Computed values

When N on O's site next to Nb on Hf's site in monoclinic HfO2 [P21/c] (charge -1, spin 1/2, on the O site with 4 Hf at a mean 2.20 Å, about C1 symmetry, nucleus: Nb with 6 O at 2.05 to 2.26 Å and 1 N at 2.12 Å, part of the defect and with the most spin) is calculated with DD-PBE0 on HSE06 geometries, the net spin on the atom (in its Voronoi cell) is 0.753 electrons.
When B on Ga's site next to Sc on Ga's site in wurtzite GaN [P63mc] (charge +1, spin 1/2, about Cs symmetry, nucleus: Sc with 4 N at 2.05 to 2.16 Å, part of the defect, 3.17 Å from the atom with the most spin) is calculated with PBEsol on HSE06 geometries, the net spin on the atom (in its Voronoi cell) is 0.000 electrons.